[LAK ΔSCF on r²SCAN geometries] underdense amorphous InGaZnO₄ of density 5.24 g/cm³, metal with a share of the trapped electrons at an O vacancy (charge 0) (remark: not checked against measurements; a learned potential made the glass; some sites aren't minima in HSE06; some sites include a lasting rearrangement of the glass): Ga 2p binding energy minus its mean value in the defect-free film (averaged over 24 Ga sites) = -0.34 eV, minimum Ga 2p core-level binding-energy shift over 24 Ga sites (relative to the Ga mean in the defect-free film) = -0.69 eV, highest Ga 2p core-level shift among 24 Ga sites, relative to the mean Ga 2p binding energy of the defect-free film = 0.14 eV, Ga 2p binding energy shift scatter (1σ, 24 sites where the selected atom is Ga) = 0.24 eV, Zn 2p binding energy minus its mean value in the defect-free film (averaged over 15 Zn sites) = 0.11 eV, minimum Zn 2p core-level binding-energy shift over 15 Zn sites (relative to the Zn mean in the defect-free film) = -0.55 eV
[HSE06 ΔSCF on r²SCAN+rVV10 geometries] α-quartz SiO2(0001) with 9.7 geminal silanols per nm², C atom (in C12H33HfN4; bonded to 3 H and C; C-C 1.51 Å) of reacted Hf(NEtMe)4 (turned into C12H33HfN4 (with H from the slab, on O)), coverage 0.70 per nm² (remark: not checked against measurements; other products may be lower): C 1s binding energy shift relative to C bonded to 3 H and one C in gas-phase Hf(NEtMe)4 = 0.58 eV